At the PET-MAD-S 1.6 (machine-learned potential) level, omega-columbium shows a C11 of 229.0 GPa, a C12 of 142.9 GPa, a C13 of 72.37 GPa, a C33 of 347.1 GPa and a C44 of -15.44 GPa.